{"formula": "Ag2PdO2", "sg": "C2/m", "case": "(110) surface, 8.5 Å film", "xc": "GW (G0W0@r2SCAN)", "theoretical lowest direct bandgap [eV]": 0.941}
{"formula": "orthorhombic InAl₂BP₄", "sg": "Amm2, #38", "case": "zinc substituting for boron, 1 out of 4", "xc": "DFT-r2SCAN", "lattice parameter along the a axis [Å]": 3.793, "unit-cell parameter b [Å]": 7.711, "c [Å]": 10.86, "mean dopant–neighbour distance over the 4 closest atoms [Å]": 2.443, "ΔV/V (per-atom volumes) [%]": 1.962}